Calculated properties

CoGe2 (space group No. 64), under uniaxial strain of +1% in the [100] direction by r²SCAN → distance from cobalt to the furthest atom in its first coordination sphere 2.546 angstrom, ⟨ε⊥⟩ -0.251 %